crystal  system  theory  remark  binding energy E_b of the zinc 2p3/2 level with respect to the vacuum level of the surface without adsorbates (calibrated to one measured line) [eV]
InGaZnO4 (amorphous, bare surface)  surface Zn atom (bonded to 3 O, and to N of the adsorbate; 1.6 Å below the adsorbate-free surface's top heavy atom) beside intact adsorbed Sn(NMe2)4, adsorbed at a surface density of 0.86 × 10¹⁴ per cm²  PBEsol ΔSCF on r2SCAN+rVV10 geometries  its lab check passed, but had no case like this; one small patch, and a learned potential made the glass; its calibration, in a metal, may not carry over  1027.29
hydroxylated wurtzite ZnO(0001) (5.6 bridging OH/nm²)  Zn atom (in HOZn; bonded to O, and to 2 O of the surface) of the adsorbed product of the step O-ZnEt* + H2O → O-Zn(OH)* + C2H6 (earlier: ZnEt2 binds at O-H and loses Et as C2H6), adsorbed at a surface density of 0.92 × 10¹⁴ per cm²  PBEsol ΔSCF on r2SCAN+rVV10 geometries  its lab check passed, but had no case like this; the slab has an unscreened polarization field; the slab's own field lowers the top's lines by roughly 0.2 eV against the substrate's; its calibration, in a metal, may not carry over; the product may have lower forms  1024.98